Calculated properties

Compound & Symmetry & Method & Calculated energy gap including spin-orbit interaction [eV] \\
\hline
Ag₂TeSe & #8 & HSE06 hybrid DFT & 0.00 \\
Sr₂Rh₄GaSb₃ & #115 & r2SCAN meta-GGA & 0.00 \\
La₂Rh₄GaSb₃ & #115 & r2SCAN meta-GGA & 0.00 \\
Eu₃Au₂ & #148 & r2SCAN meta-GGA & 0.00 \\
Pd₁₂Pt₅Au & #12 & r2SCAN meta-GGA & 0.00 \\
Hf₂ReRh & #225 & r2SCAN meta-GGA & 0.00 \\
La₄SnSe₂S & #74 & HSE06 hybrid DFT & 0.00 \\
Y₅AlTe₄ & #87 & HSE06 hybrid DFT & 0.00 \\